First-principles data

We ran DFT (PBEsol) on a nanosheet of Mo$_3$S$_5$Te (+1% biaxial strain in its plane) and found that its m$_h$* (harmonic average over directions) is 4.342 m_0, its E(ε) − E(0) is 2.587 meV per atom and its mean in-plane 2D stress (positive = tensile) is 1.522 N/m.
We ran revPBE+D3(BJ) on In2SeS [P-6m2] and found that its m$_h$* (harmonic average over directions) is 0.181 m_0.
When SrO$_2$ (strontium oxide) [I4/mmm, #139] (on the lattice of BaO2) is calculated with DFT (LDA), the m$_h$* (harmonic average over directions) is 2.264 m_0.
When Li$_2$PbHfSe$_4$ (lithium lead hafnium selenide) [Pmm2, #25] is calculated with DFT (LDA) (remark: doubtful), the m$_h$* (harmonic average over directions) is 0.457 m_0.
When ordered K$_{0.5}$Li$_{0.5}$HS [P$\bar{4}$m2, #115] (at 12 GPa) is calculated with BLYP, the m$_h$* (harmonic average over directions) is 1.150 m_0.
When ordered Sn$_{0.5}$Ge$_{0.25}$Si$_{0.25}$N [Pmc2$_1$, #26] is calculated with optB88-vdW (remark: doubtful), the m$_h$* (harmonic average over directions) is 0.463 m_0.
We ran PBE+D3 on beta-Si$_3$N$_4$ (+2.25% biaxial strain in the (11-20) plane) and found that its m$_h$* (harmonic average over directions) is 1.014 m_0.
When InScSi$_2$O$_7$ [C2, #5] is calculated with DFT (PBE), the m$_h$* (harmonic average over directions) is 2.436 m_0.
When HfZr2SiO8 [C222] is calculated with DFT (PBE) (remark: doubtful), the m$_h$* (harmonic average over directions) is 3.323 m_0.
When Ge$_5$Si$_9$ [R3m, #160] (-0.5% biaxial strain in the (10-10) plane) is calculated with DFT (PBEsol) (remark: doubtful: the gap is so narrow that the bands may be inverted), the m$_h$* (harmonic average over directions) is 0.170 m_0.
When LaScAl2O6 [P-3m1] is calculated with DFT (PBE), the m$_h$* (harmonic average over directions) is 1.742 m_0, the shear modulus (VRH average) is 66.98 GPa, the Hill Young's modulus E$_H$ is 176.9 GPa, the C$_{11}$ is 214.3 GPa and the C$_{12}$ is 116.4 GPa.
When WMo3S8 [Pmm2] (-1.2% biaxial strain in the (010) plane) is calculated with optB88-vdW, the m$_h$* (harmonic average over directions) is 0.740 m_0.
We ran LAK on a sheet of B2PN (-1.6% uniaxial strain along a shortest lattice vector) and found that its m$_h$* (harmonic average over directions) is 0.288 m_0.
When Fe$_2$Ge$_3$ (iron germanide) [P$\bar{4}$c2, #116] is calculated with DFT (r2SCAN) (remark: doubtful: the gap is so narrow that the bands may be inverted), the m$_h$* (harmonic average over directions) is 0.274 m_0.
We ran DFT (PBE) on Zn$_2$In$_2$O$_5$ (zinc indium oxide) [P6$_3$/mmc, #194] and found that its m$_h$* (harmonic average over directions) is 2.465 m_0.
When Zr$_4$Pt$_3$NiGe$_4$ (zirconium platinum nickel germanide) [R3m, #160] is calculated with DFT (LDA), the m$_h$* (harmonic average over directions) is 0.493 m_0.